Simulation summary

ZnO(0001) (wurtzite, hydroxylated, 5.6 bridging OH/nm²), C atom (in C4H10AlO; bonded to 3 H and Al) of the adsorbed product of the step O-H* + AlMe2(OiPr) → O-AlMe(OiPr)* + CH4, coverage = 0.92/nm2
functional: r2SCAN on r2SCAN+rVV10 geometries
remark: the slab has an unscreened polarization field; the product may have lower forms
Bader charge on C in the ground state: -0.67 e
Bader charge on core-ionised C, counting the hole's positive charge: -1.34 e
adsorbate's uptake of Bader electrons in response to core ionisation (overstates the charge transfer): 0.14

monoclinic ZrO₂ [P2₁/c, no. 14], arsenic at the oxygen position, O site with Zr coordination number 3 and average bond distance 2.09 Å, supercell moment 1 μB for charge +2, 0 μB for charge +1
functional: HISS
remark: it has rearranged away from the named sites; one charge is never the lowest (negative U); such values missed their lab check
emission linewidth at 0 K for electron capture by the +2 charge state: 0.42 eV

aqueous-phase [Ni(HO₂)(H₂O)₅]2+, octahedral, quartet, ligand bound by 1 O, protonated at O; ligand, in any protonation state: peroxide
functional: ωB97M-V/SMD//B3LYP-D4 with no outer waters
remark: a ligand is largely a radical, so the oxidation state is only formal
intrinsic atomic orbital partial charge on nickel: 1.41 e
IAO fragment charge of the HO₂ ligand: 0.02 e
⟨q_IAO⟩ of the H₂O ligands: 0.12 e
charge of the most positive hydrogen atom in the intrinsic atomic orbital basis: 0.449 e
Nα − Nβ on Ni: 1.77

Al [Fm-3m], dissolved Y
functional: PBEsol on r2SCAN geometries
remark: the same calculation in r2SCAN missed its lab check on differences between solutes
equilibrium vacancy-mechanism diffusion activation energy Q, measured from its lowest-energy site: 1.05 eV

4H-SiC(000-1), with one H on each top C atom, after replacing 12.2 H per nm² by Cl, 0.98 nm² cell
functional: r2SCAN+rVV10
remark: a rebuilt layer, which a real surface needn't reach; on the hexagonally stacked one of this polytype's two terraces
number of broken back bonds per cell: 12

ZrO₂ (polar orthorhombic, No. 29) doped with Y and W on 6.25% and 3.12% of the cation sites respectively, fully relaxed, single Zr₂₉Y₂WO₆₄ SQS
functional: DFT (r2SCAN)
remark: not checked against measurements
mean high-frequency relative permittivity: 5.03

the reaction Nb(CH3O)5(g) + 2 SiH2I2(g) → NbSi2(s) + 5 HCHO(g) + 5/2 H2(g) + 4 HI(g)
functional: r2SCAN+rVV10//rev-vdW-DF2
remark: this method missed its lab check, putting depositions too far uphill
reaction energy (electronic): 10.87 eV
Gibbs reaction energy at 200 °C, all gases at 1 bar each: 4.46 eV
Gibbs reaction energy at 300 °C, all gases at 1 bar each: 3.37 eV
Gibbs reaction energy at 400 °C, all gases at 1 bar each: 2.28 eV

reaction TiBr₄(g) + 2 SiH₃Cl(g) → TiSi₂(s) + 4 HBr(g) + 2 HCl(g)
functional: optB88-vdW//rev-vdW-DF2
remark: this method missed its lab check, putting depositions too far uphill
reaction energy (electronic): 5.04 eV
Gibbs reaction energy at 200 °C, all gases at 1 bar each: 3.23 eV
Gibbs reaction energy at 300 °C, all gases at 1 bar each: 2.88 eV
Gibbs reaction energy at 400 °C, all gases at 1 bar each: 2.53 eV

NbN [P-6m2, no. 187], vacancy-mediated bismuth diffusion, N sublattice, paired with V_N, rich limits at the elemental references or the onset of spontaneous vacancy formation, other compounds not considered
functional: RPBE on r2SCAN geometries
remark: the same calculation in r2SCAN missed its lab check; an upper bound; diffusion in real samples may be far faster
activation energy for diffusion including vacancy formation in the niobium-rich limit: 5.01 eV
activation energy for diffusion including vacancy formation in the nitrogen-rich limit: 6.92 eV

w-AlN:Fe with Fe at 8.33% of cation sites, cell and ions relaxed to zero stress, one Al₄₄Fe₄N₄₈ SQS cell, single ferroelectric domain
functional: DFT (LDA)
remark: not checked against measurements; the gap is narrow, which makes responses unsure
piezoelectric constant e33: 1.58 C m⁻²
piezoelectric constant e31: -0.64 C m⁻²
piezoelectric constant e15: -0.33 C m⁻²
effective thin-film piezoelectric coefficient e31,f: -1.16 C m⁻²

the aqueous cleavage of the Ge-O bond of Ge(OH)3-OSiH3 (a cluster model of SiGe's oxide) by OH⁻, no further explicit waters, etchant at 1 mol/L, associative path
functional: ωB97M-V/SMD//B3LYP-D4
remark: this method missed its lab check; with so few waters the separated reactants lie too high, so the etchant seems too reactive
ΔE_elec of the reactant complex vs. separated reactants: -89.8 kJ mol⁻¹
electronic energy of the first transition structure (Ge–O formation accompanied by H transfer) measured from the reactants at infinite separation: -50.2 kJ mol⁻¹
electronic energy of INT (adduct) relative to infinitely separated reactants: -126.7 kJ mol⁻¹
TS2 electronic energy (Ge-O bond breaks, vs. free reactants): -85.2 kJ mol⁻¹
ΔEel(separated reactants → product complex): -91.4 kJ mol⁻¹

RuSi [Pm-3m, no. 221], lithium at the ruthenium position
functional: PBEsol on r2SCAN geometries
remark: not checked against measurements
defect formation energy of dissolved Li, chemical potentials fixed by bulk Li and bulk Ru: 1.69 eV